According to rev-vdW-DF2, ScPtPdIn (F-43m) has a softest optical mode frequency at q = 0 (negative if unstable) of 83.81 cm^-1.

According to r2SCAN meta-GGA, rhombohedral Cs<sub>3</sub>Au<sub>3</sub>P<sub>2</sub> (R-3m, No. 166) (+2.25% strain along the [11-20] axis, no transverse cell relaxation) has a softest optical mode frequency at q = 0 (negative if unstable) of 30.01 cm^-1.